r2SCAN+rVV10 predicts that PtSe2(0001) grown on Ca4As2O(001) (remark: this method failed a lab check: work of separation) has a work of separation of 0.635 J/m².

r2SCAN+rVV10 predicts that P4mm BaTiO3(110) on Pca21 HfO2(110) has a work of separation of 1.90 J/m², a shortest distance across of 1.83 Å and an interface dipole of -0.0850 eV.

r2SCAN+rVV10 gives Aea2 Si2CN4(100) on Pnma GeSe(100) a work of separation of 0.660 J/m², a shortest distance across of 1.95 Å and an interface dipole of 0.959 eV.

r2SCAN+rVV10 predicts that Fm-3m HfO2(110) on Cmcm MgTi2O5(001) has a work of separation of 2.54 J/m², a shortest distance across of 1.99 Å and an interface dipole of 0.561 eV.

r2SCAN+rVV10 predicts that CoSn(0001) grown on MoP2(010) has a work of separation of 2.87 J/m², a shortest distance across of 2.09 Å and a contact potential of -0.199 eV.

r2SCAN+rVV10 predicts that tetragonal YSi2(001) grown on Ag(100) has a work of separation of 2.41 J/m², a shortest distance across of 2.53 Å and a contact potential of 0.289 eV.

r2SCAN+rVV10 predicts that Pm-3m SrMg(110) on P63/mmc MoS2(0001) (remark: this method failed a lab check: work of separation) has a work of separation of 0.912 J/m².

r2SCAN+rVV10 gives La2Zr2O7(110) grown on SrTiO3(110) a work of separation of 1.00 J/m², a shortest distance across of 1.97 Å and an interface dipole of -0.612 eV.

r2SCAN+rVV10 gives MgTe(10-10) grown on CaPdF6(10-11), coincidence cell 2 a work of separation of 3.14 J/m², a shortest distance across of 1.83 Å and an interface dipole of -0.472 eV.

r2SCAN+rVV10 predicts that Fm-3m Cs2TeCl6(100) on I-4 Cu2ZnSnS4(001) has a work of separation of 0.390 J/m², a shortest distance across of 2.36 Å and an interface dipole of -1.77 eV.

r2SCAN+rVV10 gives tetragonal GeO2(100) grown on Ba2ZrO4(001) a work of separation of 0.490 J/m², a shortest distance across of 2.95 Å and an interface dipole of 1.94 eV.

r2SCAN+rVV10 predicts that Pt2Ge(10-10) grown on cubic TaN(100) has a work of separation of 2.74 J/m², a shortest distance across of 2.46 Å and a contact potential of 1.95 eV.

r2SCAN+rVV10 gives ferroelectric orthorhombic HfO2(100) grown on triclinic HfZrO4(001) [baddeleyite (001)] a work of separation of 3.62 J/m², a shortest distance across of 2.12 Å and an interface dipole of 0.369 eV.

r2SCAN+rVV10 gives NaF(001) with a Sb(0001) overlayer (remark: this method failed a lab check: a work of adhesion's change between two substrates) a work of separation of 0.180 J/m², a work of adhesion (at most twice the metal's surface energy) of 0.178 J/m² and a contact angle of 114 degrees.

r2SCAN+rVV10 gives Ra(100) grown on Ta2Te3(20-1) a work of separation of 1.03 J/m², a shortest distance across of 3.33 Å and a contact potential of -2.51 eV.

r2SCAN+rVV10 gives Fm-3m Ag(110) on Pnma MoO3(100) (remark: this method failed a lab check: work of separation) a work of separation of 0.800 J/m².

r2SCAN+rVV10 gives CrB(021) grown on AlNbO4(001) (remark: this method failed a lab check: work of separation) a work of separation of 2.16 J/m².

r2SCAN+rVV10 gives ZrSi2(010) grown on TiN(100), coincidence cell 2 a work of separation of 2.05 J/m², a shortest distance across of 1.91 Å and a contact potential of 0.630 eV.

r2SCAN+rVV10 gives hexagonal Co(0001) grown on V2AlC(0001) a work of separation of 5.18 J/m², a shortest distance across of 2.33 Å and a contact potential of 0.111 eV.

r2SCAN+rVV10 gives Nb5Te4(100) grown on Cu(110), coincidence cell 3 a work of separation of 0.770 J/m², a shortest distance across of 2.68 Å and a contact potential of -0.474 eV.

r2SCAN+rVV10 predicts that BaCu2Se2(001) grown on HgCdTe2(112) [zincblende (110)] has a work of separation of 0.592 J/m², a shortest distance across of 2.49 Å and an interface dipole of 0.956 eV.

r2SCAN+rVV10 predicts that InGaP2(100) [zincblende (110)] grown on NaBr(100) has a work of separation of 0.238 J/m², a shortest distance across of 3.01 Å and an interface dipole of 0.493 eV.

r2SCAN+rVV10 predicts that YCu5(0001) grown on Cr2AlC(0001), coincidence cell 2 has a work of separation of 3.88 J/m², a shortest distance across of 2.35 Å and a contact potential of -0.143 eV.

r2SCAN+rVV10 gives tetragonal YSi2(001) grown on ThSe(100) a work of separation of 1.38 J/m², a shortest distance across of 2.81 Å and a contact potential of 1.83 eV.

r2SCAN+rVV10 predicts that CaF2(111) with a Nb(110) overlayer (remark: this method failed a lab check: a work of adhesion's change between two substrates) has a work of separation of 0.580 J/m², a work of adhesion (at most twice the metal's surface energy) of 0.576 J/m² and a contact angle of 140 degrees.

r2SCAN+rVV10 gives VNi3(112) grown on hexagonal C(0001) a work of separation of 0.868 J/m², a shortest distance across of 2.07 Å and a contact potential of 0.927 eV.

r2SCAN+rVV10 gives ThTe(100) grown on Y3Al5O12(100), coincidence cell 2 (remark: this method failed a lab check: work of separation) a work of separation of 2.19 J/m².

r2SCAN+rVV10 gives YGe(001) grown on SrCO3(100) (remark: this method failed a lab check: work of separation) a work of separation of 0.753 J/m².

r2SCAN+rVV10 predicts that P4/nmm BaZrN2(001) on Ia-3 Pr2O3(100) has a work of separation of 1.40 J/m², a shortest distance across of 2.34 Å and an interface dipole of 0.979 eV.

r2SCAN+rVV10 gives TmTl(110) grown on Cu(110), coincidence cell 4 a work of separation of 3.02 J/m², a shortest distance across of 2.72 Å and a contact potential of -0.546 eV.

r2SCAN+rVV10 gives cubic LaAlO3(110) grown on cubic CdS(110) a work of separation of 0.594 J/m², a shortest distance across of 2.21 Å and an interface dipole of -0.144 eV.

r2SCAN+rVV10 gives BaZnO2(01-12) grown on BaZnOS(010) a work of separation of 1.03 J/m², a shortest distance across of 2.56 Å and an interface dipole of -0.629 eV.